Crystal & Symmetry & System & Method & Remark & Calculated VBM–CBM gap [eV] & experimental value \\
\hline
VHf$_{2}$CN$_{2}$ & Cm, #8 & with the lattice vectors of Nb$_{2}$VCN$_{2}$ & DFT-HSE06 & - & 0.0 & - \\
SnPb$_{2}$STe$_{2}$ & Imm2, #44 & - & DFT-HSE06 & - & 0.5 & - \\
LaRbK$_{2}$I$_{6}$ & R3, #146 & - & DFT-HSE06 & - & 4.8 & - \\
Sn$_{2}$BaTe$_{3}$ & C2/c, #15 & - & DD-RSH-CAM & - & 1.4 & - \\
ordered In$_{0.5}$Al$_{0.5}$P & P3m1, #156 & biaxially strained by +3% in the (0001) plane, cell otherwise fixed & N12 & - & 1.6 & In0.5Al0.5P (alloy, F-43m): smallest direct gap = 2.61 eV (film, 6e+17 carriers per cm³, p-type cladding layer in laser structure, photoreflectance) \\
RbTaOBr4 & C2 & - & DD-RSH-CAM & - & 4.4 & - \\
KCsSb$_{2}$SSe$_{3}$ & P1, #1 & - & DD-PBE0 & - & 2.7 & - \\
Pt2P3N & P21 & - & WC & - & 0.2 & - \\
YFeO$_{3}$ (yttrium orthoferrite) & R$\bar{3}$c, #167 & - & DFT-HSE06 & doubtful & 2.0 & YFeO3 (Pnma): band gap = 2.6 eV \\
SnPb$_{4}$S$_{4}$Se & R$\bar{3}$m, #166 & - & GAM & - & 0.7 & - \\
ordered Mg$_{0.5}$Zn$_{0.5}$S & P$\bar{4}$m2, #115 & -1% (001) biaxial strain & DD-r2SCANH & - & 4.5 & - \\
In$_{4}$Sr & I4/mmm, #139 & - & WC & - & 0.0 & - \\